Q: What does transition-state theory on HSE06-D3(BJ)//r2SCAN+rVV10 give for CF3COOH adsorbed on amorphous SiO2 with a methylated surface, used as a model of SiOCH, having 2.8 Si-CH3 and 1.4 OH per square nanometer (1.45 nm² supercell) (remark: not checked against measurements; one patch of a glass that a learned potential made; the slab may have a lower form)?
A: The activation energy of non-dissociative desorption at 250 °C (Arrhenius) is 0.71 eV, the common logarithm of k_des in s⁻¹ for the molecularly adsorbed species leaving intact at 150 °C is 9.1, the common logarithm of k_des in s⁻¹ for the molecularly adsorbed species leaving intact at 250 °C is 10.7, the common logarithm of k_des in s⁻¹ for the molecularly adsorbed species leaving intact at 350 °C is 11.8 and the common logarithm of k_des in s⁻¹ for the molecularly adsorbed species leaving intact at 450 °C is 12.6.